Task: estimate the DFT-r2SCAN result for an O vacancy with added F near the interface of amorphous HfO2 on amorphous SiO2 (model 2) (0.3 Å into the amorphous HfO2 from interface 1) (remark: one site in one model; a lower structure may be missing; not checked against measurements).
Answer: Eb (positive if bound) vs. interstitial F 5.5 Å into amorphous SiO2, EF at the valence band maximum of amorphous HfO2 2.48 eV and Eb (positive if bound) vs. interstitial F 5.5 Å into amorphous SiO2, EF at mid-gap of amorphous HfO2 3.10 eV